DFT results

When rock-salt Al0.67Sc0.33N co-doped with 4.17 at.% Mg and 4.17 at.% Si (cation basis) (no applied stress, one SQS realization with cell contents Al28Sc16Si2Mg2N48) is calculated with HSE06 on r2SCAN+rVV10 geometries (remark: not checked against measurements), the highest filled level relative to the wurtzite phase's (aligned at the anions) is 1.08 eV and the lowest empty level relative to the wurtzite phase's (aligned at the anions) is -0.75 eV.

We ran r2SCAN-D4/SMD//B3LYP-D4 on the aqueous cleavage of the Sn-O bond of Sn(CH3)2(OH)-OSn(OH)2CH3 (a cluster model of a tin-oxo resist) by acid hydrolysis with H3O⁺ (3 further explicit waters, etchant at 1 mol/L, hydrolysis) (remark: this method missed its lab check; rough, as its top isn't a saddle; the metal has fewer neighbors than in many solids, so may react far more easily than its film; the metal may hold too few waters; ωB97M-V's barriers on metals are below measured ones; forms with a further bridge, which can be much lower, were left out) and found that its Gibbs energy barrier at 25 °C (largest rise from the reactants or any minimum reached first) is 34.8 kJ/mol and its log10 of the Eyring rate per bond in s⁻¹ (25 °C, 1 mol/L of etchant) is 6.7.

When the aqueous cleavage of the Si-Si bond of SiH2(SiH3)-SiH3 (a cluster model of silicon) by OH⁻ (2 further explicit waters, etchant at 1 mol/L, associative path) is calculated with ωB97M-V/C-PCM//B3LYP-D4 (remark: this method missed its lab check), the Gibbs energy of the product complex relative to the separated reactants (25 °C) is -79.7 kJ/mol.

When Ti diffusion along the coincidence interface of Mo(110) with Ti-terminated TiN(111) (surface cell ratio 14:13, misorientation 0.8°, ε1 = 0.2% and ε2 = -2.7% in TiN) is calculated with RPBE (remark: the same calculation in r2SCAN missed its lab check; an idealized interface), the segregation energy from its most stable site in bulk Mo (negative if bound) is 0.15 eV.

We ran RPBE//rev-vdW-DF2 on SiCl4* → SiCl3* + Cl* on Co/Si-terminated CoSi(100) with 3.4 preadsorbed CH2CHCH2 per nm² (supercell area of 1.17 nm²) (remark: the layer rearranges into a higher form than its reference, and a lower one may exist) and found that its energy of the transition state relative to the gas-phase reactant is 2.32 eV.

We ran r2SCAN+rVV10 on the reaction O-ZnMe* + H2O → O-Zn(OH)* + CH4 (co-reactant's ligand exchange; following O-H* + ZnMe2 → O-ZnMe* + CH4; the grafted Zn is bonded to two O of the surface) on InGaZnO4 (amorphous, OH coverage 6.9 nm⁻²) (cell area 1.16 nm²) (remark: one patch of a glass that a learned potential made; charges from the smooth valence density) and found that its Bader charge of the reacting Zn atom at the transition state is 1.21 e, its Bader charge of the reacting C atom at the transition state is -0.45 e, its Bader charge of the reacting O atom at the transition state is -1.29 e and its Bader charge of the reacting H atom at the transition state is 0.40 e.

When free-standing monolayer h-BN with a Stone-Wales defect and one adsorbed Nb atom (at its adsorption site for approach from above, sheet supercell of 72 atoms) is calculated with HSE06+rVV10 on r2SCAN+rVV10 geometries (remark: the atom heals the defect), the highest filled level relative to the vacuum (on the atom's side) is -3.81 eV and the lowest empty level relative to the vacuum (on the atom's side) is -2.28 eV.

When Al on Zr's site next to Si on Zr's site in monoclinic ZrO2 in P21/c (charge 0, spin 1/2, about C1 symmetry, nucleus: Al with 6 O at 1.87 to 2.02 Å, part of the defect, 4.98 Å from the atom with the most spin) is calculated with r2SCAN on HSE06 geometries (remark: a lower, rearranged state exists; the isotropic part lacks core polarization), the isotropic ²⁷Al hyperfine coupling a is 0.12 MHz and the axial ²⁷Al hyperfine coupling b (A∥ = a + 2b) is 0.31 MHz.

When a Zn atom (bonded to 3 O and 1 H; to 4 O without the defect; 1.77 Å from the defect) at an O vacancy holding two H (charge +2; as one H on metal and a hydroxyl; the missing O was bonded to 2 Ga and 1 Zn; nearest metals Ga at 1.5 Å, Zn at 2.4 Å, Ga at 2.5 Å, Zn at 3.1 Å and Zn at 3.3 Å) in amorphous oxide of Ga and Zn in the atomic ratio 1:1 is calculated with DFT (r2SCAN) (remark: not checked against measurements; a learned potential made the glass; without the cell's charged background, about 0.2 eV higher per unit of positive charge; with the core hole its sign may differ), the initial-state Zn 1s binding-energy shift (relative to its element's mean in the defect-free film) is 0.94 eV and the initial-state Zn 1s binding-energy shift (relative to the same atom without the defect) is 0.84 eV.

We ran HSE06 on r2SCAN geometries on an O atom (bonded to 3 In and 1 Ga; to 4 In without the defect; 2.38 Å from the defect) at an O vacancy (charge 0; the missing O was bonded to 2 Ga and 1 Zn; nearest metals Ga at 1.5 Å, Ga at 1.7 Å, Zn at 2.1 Å, Ga at 3.2 Å and In at 3.5 Å) in non-crystalline In–Ga–Zn oxide with [In]:[Ga]:[Zn] = 10:1:1 (remark: such values missed their lab check; a learned potential made the glass; it may ionize in a larger cell) and found that its quadrupole coupling C_Q of ¹⁷O is -2.49 MHz.

When a fluorine-for-carbon substitution next to a germanium-for-silicon substitution in 4H-SiC in P63mc, hexagonal (4H polytype, charge 0, spin 1/2, on the hexagonal site of Si and the quasi-cubic site of C, about C1 symmetry, nucleus: Si with 4 C at 1.86 to 1.89 Å, 3.33 Å from the atom with the most spin) is calculated with PBEsol on HSE06 geometries, the net spin on the atom (in its Voronoi cell) is 0.018 electrons.

We ran r2SCAN on HSE06 geometries on a boron-for-silicon substitution next to a phosphorus-for-silicon substitution in sinoite (Si2N2O) (charge -1, spin 1/2, about C1 symmetry, nucleus: N with 1 P at 1.73 Å and 2 Si at 1.73 to 1.74 Å, 1.73 Å from the atom with the most spin) (remark: this charge is never the stable one; in a test radical the isotropic part was over 25% off the all-electron value) and found that its isotropic ¹⁴N hyperfine coupling a is 48.8 MHz and its axial ¹⁴N hyperfine coupling b (A∥ = a + 2b) is 2.74 MHz.